Calculated properties

[r²SCAN] Ba6Ga5N (R-3c): plasma frequency = 0.98 eV, vF,rms = 1.55 ×10⁵ m/s, ρ0 × λ = 88.2 ×10⁻¹⁶ Ω m², min. plasma freq. = 0.83 eV, largest principal value of ωp = 1.22 eV, resistivity scaling figure of merit ρλ for the best axis = 60.3 ×10⁻¹⁶ Ω m²